Simulation summary

1T-HfSe2 monolayer, free-standing, with one top-side Se point vacancy and one Sr atom (where it lands from above) was studied in r2SCAN+rVV10 (remark: the spin state depends on the k-mesh), where its Hirshfeld moment on Sr equals 0.01 μ_B and its net spin moment equals 2 μ_B.